GeCSe₄ in No. 12 by DFT-PBEsol => distance from Se to its farthest first-shell neighbor 2.607 Å
TiSi₆C₇ in No. 160 by DFT-PBEsol => atomic volume 10.7 Å3/atom
GeSb₂S₄ in No. 160 by rVV10 => density 4.340 g/cm^3, average nearest-neighbor distance ⟨dNN⟩ 2.689 Å, unit-cell edge length a 3.925 Å, length of lattice vector c 38.23 Å, mean first-shell distance at the S site 2.766 Å
GeSi₅N₈ in No. 6, -0.8% biaxial strain in the (001) plane by vdW-DF2 => computed lowest direct band-gap energy E_dir 4.407 eV
Ge₅Si₁₁ in No. 6, -2% biaxial strain in the (010) plane by DFT-r2SCAN => strain energy 11.46 meV/atom, average in-plane stress (tensile positive) -4.457 GPa
NiFe in P4/nmm by DFT-PBE => unit-cell edge length a 2.496 Å, length of lattice vector c 7.273 Å, density 8.396 g/cm^3, average nearest-neighbor distance ⟨dNN⟩ 2.496 Å, minimum first-shell coordination distance d_min of Fe 2.496 Å, distance from Fe to its farthest first-shell neighbor 2.605 Å; vs measured: NiFe (tetrataenite, P4/mmm): density 8.275 g/cm³ (calculated from cell)
BaSrIrO4 in I4mm by MACE-MPA-0 (machine-learned potential) => elastic constant C44 41.67 GPa
orthorhombic perovskite SrHfO₃ in No. 62, +1.2% biaxial strain in the (001) plane by PET-OMat-S (machine-learned potential) => atomic volume 14.1 Å3/atom
YScN2 in P4/mmm by DFT-HSE06 => computed lowest direct band-gap energy E_dir 1.012 eV
MnBi₂Te₄, sheet by DFT-PBE => IP 4.63 eV
Hf₃Si₃N₈ in No. 174 by PET-OMAD-S (machine-learned potential) => compression modulus 149 GPa
BaY₂Zr in No. 187 by DFT-PBE => density of states within about 0.2 eV of the Fermi energy 1.334 states/eV per atom
Zr2MnCoSe2 in R3m, -3% biaxial strain in the (0001) plane, other dimensions held by DFT-PBE => average nearest-neighbor distance ⟨dNN⟩ 2.472 Å, minimum first-shell coordination distance d_min of Zr 2.463 Å, distance from Zr to its farthest first-shell neighbor 2.845 Å
Ga₂AsSb in No. 160, +3% uniaxial strain along [0001] by CHGNet 0.3.0 (machine-learned potential) => strain energy 2.084 meV/atom, σ (uniaxial, tension positive) 0.782 GPa
WB4 in Immm, +0.75% biaxial strain in the (001) plane by DFT-PBEsol => density of states within about 0.2 eV of the Fermi energy 0.083 states/eV per atom, strain energy 1.978 meV/atom, average in-plane stress (tensile positive) 4.946 GPa
AuInSn3 in Cc, -1.5% uniaxial strain along [001] by DFT-r2SCAN => unit-cell edge length a 11.78 Å, cell length b 6.573 Å, length of lattice vector c 6.493 Å, density 8.823 g/cm^3, average nearest-neighbor distance ⟨dNN⟩ 2.871 Å, minimum first-shell coordination distance d_min of Sn 2.856 Å
GeSi₂C₂Sn in No. 8 by DFT-r2SCAN => minimum first-shell coordination distance d_min of Ge 2.301 Å, distance from Ge to its farthest first-shell neighbor 2.546 Å
Pd2Au3Ag2Si3 in P2/m by DFT-PBE (remark: doubtful: it includes the strain energy of another functional's geometry) => E_f -0.07 eV per atom
RuMoSi₄ in No. 67 by MACE-MPA-0 (machine-learned potential) (remark: without LO-TO splitting) => top zone-centre optical mode 353 cm⁻¹
In₂Ga₂AsP₃ in No. 44, at 0.5 GPa by DFT-PBE => atomic volume 21.3 Å3/atom
HfMoN₂F₂ in No. 115 by DFT-HSE06 (remark: doubtful: the step to a band edge, which was taken from another method's bands, may not hold here) => computed band-gap energy 1.64 eV
In₄Te₂SeS in No. 156 by PBE+D3 (remark: doubtful: the gap is so narrow that the bands may be crossed or inverted) => computed band-gap energy 0.14 eV
Pb4C3Ge in Amm2, -3% biaxial strain in the (010) plane, other dimensions held by DFT-r2SCAN (remark: doubtful) => strain energy 22.38 meV/atom
TiZrSnSe6, sheet by DFT-PBEsol => average two-dimensional elastic modulus E2D 46.42 N/m